The band of the Y-O stretch of OH bonded to Y (one mode per cell) at the reacting site before the step Y-O-H* + HfCl4 → Y-O-HfCl3* + HCl (earlier: YCp3 binds at O-H and loses Cp as CpH, then H2O replaces the grafted group's Cp with OH, releasing CpH (twice)) on hydroxylated α-cristobalite SiO₂(101) (single silanols, 4.9 OH/nm²) (cell covering 1.6 square nanometres) was studied in DFT (PBEsol) (remark: not checked against measurements; one OH had gained or lost an atom beforehand, which the equation doesn't show; less sure, as it couples to atoms that were held; rough, from few k-points), where its IR band intensity per simulation cell (sum over both field directions parallel to the surface) equals 91 km/mol.